Q: What does DFT-r2SCAN give for the Mg₃CdS₄ (211) surface in P4̄3m (terminated by half a plane of Mg₂S₂ over MgCdS₂)?
A: The surface energy averaged over both terminations is 0.87 J/m^2, the height of occupied surface states above the valence-band maximum (VBM) is 1.79 eV and the average isotropic surface stress (positive = tensile) is -0.1 N/m.

Q: What does DD-RSH-CAM give for Mg on Y's site in YBiSe3 in P21/m?
A: The (0/1-) level relative to the valence band maximum is 0.01 eV and the (0/1-) level's depth below the conduction band minimum is 2.04 eV.

Task: estimate the DFT-HSE06 result for La incorporated on the Hf sublattice paired with Al incorporated on the Hf sublattice in monoclinic HfO₂ in P2₁/c (remark: the host may rearrange around Al_Hf–La_Hf(0)).
Answer: E_bind for neutral defects (positive if bound) 2.10 eV

Q: What does DFT-HSE06 give for the SnB₄S₇ (100) surface in Pmn2₁ (terminated by BS₂ over S, from the bulk band edges)?
A: The VBM depth below vacuum is 6.20 eV.

Q: What does DFT-HSE06 give for a Si-site vacancy paired with P incorporated on the Si sublattice in zinc-blende SiGe in F4̄3m (alloy in an ordered configuration) (remark: P_Si–v_Si(-3) can rearrange into a lower defect; P_Si–v_Si can rearrange into a lower defect; P_Si(+1) can rearrange into a lower defect)?
A: The E_bind for P_Si (q = +1) + V_Si (q = -3) + e⁻ → (P_Si-V_Si) (q = -3) (positive if bound) is 1.08 eV.

Q: What does r2SCAN with HSE06 band edges give for N incorporated on the S sublattice in BaAgSF in P4/nmm?
A: The emission linewidth at room temperature for hole capture by the -1 charge state is 0.48 eV.

Q: What does DFT-HSE06 give for an O-site vacancy in La₂Si₂O₇ in P1 (site at 0.64 0.04 0.01, multiplicity 1, Wyckoff letter a)?
A: The (2+/0) level relative to the valence band maximum is 3.64 eV, the (2+/0) level's depth below the conduction band minimum is 2.52 eV, the (0/1-) level relative to the valence band maximum is 5.82 eV and the (0/1-) level's depth below the conduction band minimum is 0.34 eV.

Q: What does DFT-r2SCAN give for MgAl2S4 in Pnma?
A: The shortest Al–S bond length is 2.23 Å and the shortest Mg–S bond length is 2.58 Å.

Task: estimate the DFT-r2SCAN result for the (100) surface of K2SrCu(NO2)6 in Fmmm (ending in half a plane of K2O4 over N).
Answer: direction-averaged surface stress (tensile positive) 0.1 N/m

Q: What does r2SCAN on a learned potential's paths give for Na migration by the interstitial mechanism in Na2SeO3 in P21/c (charge: 1, path: the easiest)?
A: The migration energy is 0.35 eV.

Q: What does DFT-r2SCAN give for the Sc₅Te₃ (0001) surface in P6₃/mcm (terminated by half a plane of Sc over Sc₃Te₃)?
A: The direction-averaged surface stress (tensile positive) is 2.0 N/m.

Task: estimate the r2SCAN+rVV10 result for the (100) surface of PdGeSeS2 in C2/m (ending in S over S and Pd).
Answer: shift of the outer S atoms toward the vacuum, relative to the slab midplane 0.01 Å